Within r²SCAN+U, Tl3Co(NO2)6 [Fm-3] is found to have an electrons per atom (filled shells, Tl 6s) of 1.9, a band centre from the valence band top (filled shells, Tl 6s) of -3.55 eV, an electrons per atom (filled shells, Tl 6p) of 0.5, a band centre from the valence band top (filled shells, Tl 6p) of -4.87 eV, an electrons per atom (filled shells, Co 3d) of 7.5 and a band centre from the valence band top (filled shells, Co 3d) of -2.84 eV.
Within r²SCAN, Mg14ZnAl [P-6m2] is found to have a volume of 21 Å³ per atom.
La2Pd2Si [C2/c] was studied in r²SCAN, where its reflectance (450 nm) equals 44 %, its reflectance (550 nm) equals 53 %, its reflectance (633 nm) equals 54 % and its reflectance (650 nm) equals 54 %.
Ba2Ga2Al [C2/m] was studied in r²SCAN, where its resistivity times mean free path along worst axis equals 55.6 ×10⁻¹⁶ Ω m².
Within r²SCAN, Y6RuIr5 [Immm] is found to have a formation energy of -0.8 eV per atom.
GaHfTe [P4/nmm] was studied in r²SCAN, where its interband ε2 (3 eV) equals 16 and its interband ε2 (5 eV) equals 12.
Within r²SCAN+rVV10, RbK2Ag3P2 [R-3m] is found to have a mean Bader charge (Rb) of 0.77 e, a mean Bader charge (K) of 0.76 e, a mean Bader charge (Ag) of -0.10 e and a mean Bader charge (P) of -1.00 e.
C24H20N2O12 [P-1] was studied in r²SCAN+rVV10, where its elastic constant (C24) equals 12.6 GPa, its elastic constant (C25) equals -9.1 GPa, its elastic constant (C26) equals 3.2 GPa, its elastic constant (C34) equals 8.6 GPa, its elastic constant (C35) equals -6.8 GPa and its elastic constant (C36) equals -3.2 GPa.
SrAgFe2Cl8 [C2/m] was studied in r²SCAN+U+rVV10, where its volume equals 27 Å³ per atom.
Sr3Ni4In4 [I-43m] was studied in r²SCAN, where its plasma frequency equals 2.62 eV, its rms Fermi velocity equals 3.29 ×10⁵ m/s and its resistivity times mean free path equals 24.4 ×10⁻¹⁶ Ω m².
Within r²SCAN, Er3Si3O10F [P21/c] is found to have a shear modulus of 65.9 GPa, a Young's modulus of 171 GPa, a Poisson ratio of 0.30, a density of 6.20 g/cm³, a hydrostatic bulk modulus of 139 GPa and a universal anisotropy index of 0.53.
Tin-119 Mössbauer spectra of Sc6Sn2O [P-3m1] was studied in r²SCAN, where its isomer shift against CaSnO3 or SnO2 (Sn) equals 1.55 mm/s, its quadrupole splitting (Sn) equals -0.12 mm/s, its field gradient Vzz (Sn) equals 1.43 ×10²¹ V/m² and its field gradient's asymmetry (Sn) equals 0.00.
Cr3AlC2 [P63/mmc] was studied in r²SCAN, where its resistivity times mean free path along worst axis equals 33.6 ×10⁻¹⁶ Ω m² and its spin polarisation of current equals 36 %.
BiNi4O8 [R-3] was studied in r²SCAN+U, where its elastic constant (C11) equals 241 GPa, its elastic constant (C12) equals 88.2 GPa, its elastic constant (C13) equals 66.7 GPa, its elastic constant (C33) equals 196 GPa, its elastic constant (C44) equals 63.7 GPa and its elastic constant (C14) equals -0.3 GPa.
CaY2Au6 [P6/mmm] was studied in r²SCAN, where its field gradient Vzz (Ca) equals 0.82 ×10²¹ V/m², its field gradient's asymmetry (Ca) equals 0.00, its quadrupole coupling size (Ca) equals 0.813 MHz, its highest NQR line (Ca) equals 0.174 MHz, its field gradient Vzz (Y) equals -1.46 ×10²¹ V/m² and its field gradient's asymmetry (Y) equals 0.00.
C8H7O2RbTe [P21/c] was studied in r²SCAN with spin–orbit coupling, where its valence spin splitting equals 0.00 meV, its valence spin splitting coefficient α equals 0.00 eV Å, its conduction spin splitting equals 0.00 meV and its conduction spin splitting coefficient α equals 0.00 eV Å.
Within r²SCAN+rVV10 shifted to the HSE06 gap, BaLaAgSe3 [Pnma] is found to have a refractive index at long wavelengths of 2.63, an electronic permittivity of 6.92, a refractive index at 589 nm of 2.91, a birefringence at long wavelengths of 0.023, a birefringence at 589 nm of 0.027 and an onset of direct absorption at 1 per μm of 2.28 eV.
Within r²SCAN, Mg3Rh3Si8 [F-43m] is found to have a bulk modulus of 125 GPa.
Within r²SCAN, MoNiGe [Pnma] is found to have a states at the Fermi level of 0.47 per eV per atom.
Within r²SCAN, Y3NiGa3Sn2 [P-62m] is found to have a shear modulus of 36.8 GPa, a Young's modulus of 94.4 GPa, a Poisson ratio of 0.28, a density of 6.60 g/cm³, a hydrostatic bulk modulus of 72.4 GPa and a universal anisotropy index of 1.3.
Within r²SCAN, Hf3PdPt12 [P4/mmm] is found to have a states at the Fermi level of 0.63 per eV per atom.
Within r²SCAN, PdAuF6 [P-1] is found to have an elastic constant (C24) of 9.5 GPa, an elastic constant (C25) of -7.6 GPa, an elastic constant (C26) of -6.9 GPa, an elastic constant (C34) of 12.1 GPa, an elastic constant (C35) of -0.8 GPa and an elastic constant (C36) of -6.9 GPa.
Within r²SCAN+rVV10 shifted to the HSE06 gap, Rb3Tl2Br5 [C2/m] is found to have a refractive index at long wavelengths of 1.83, an electronic permittivity of 3.33, a refractive index at 589 nm of 1.88, a birefringence at long wavelengths of 0.017, a birefringence at 589 nm of 0.023 and a Abbe number of 21.
Ca(O2)2 [P2/m] was studied in HSE06, where its calculated band gap equals 2.4 eV.